compound & method & result \\
\hline
the reaction CH3NC(CH3)NCH2* → CH3NC(CH3)NCH* + H* on Ru(10-15) & rev-vdW-DF2 & stretched C-H bond length in the TS geometry (bond breaking) 1.51 Å; magnitude of the imaginary vibrational wavenumber at the saddle point, slab kept rigid 786 cm-1; net charge on the adsorbate at the saddle point (Bader partitioning) -0.71 e; zero-point energy correction to the forward activation energy -0.16 eV \\
CH$_2$CH(CH$_2$)O* → CH$_2$CH(CH)O* + H* on Ir(111) & rev-vdW-DF2 & stretched C-H bond length in the TS geometry (bond breaking) 1.61 Å; magnitude of the imaginary vibrational wavenumber at the saddle point, slab kept rigid 798 cm-1; net charge on the adsorbate at the saddle point (Bader partitioning) -0.58 e; zero-point energy correction to the forward activation energy -0.15 eV \\
*CH$_2$CO + *O → *CHCO + *OH on Mo(110) & rev-vdW-DF2 & stretched C-H bond length in the TS geometry (bond breaking) 1.50 Å; H···O distance in the TS geometry (bond making) 1.28 Å; magnitude of the imaginary vibrational wavenumber at the saddle point, slab kept rigid 1497 cm-1; net charge on the adsorbate at the saddle point (Bader partitioning) -2.10 e; zero-point energy correction to the forward activation energy -0.18 eV \\
the reaction CNC(CH3)NC* + O* → CNC(CH2)NC* + OH* on Rh(111) & rev-vdW-DF2 & stretched C-H bond length in the TS geometry (bond breaking) 1.50 Å; H···O distance in the TS geometry (bond making) 1.17 Å; magnitude of the imaginary vibrational wavenumber at the saddle point, slab kept rigid 1169 cm-1; net charge on the adsorbate at the saddle point (Bader partitioning) -1.17 e; zero-point energy correction to the forward activation energy -0.16 eV \\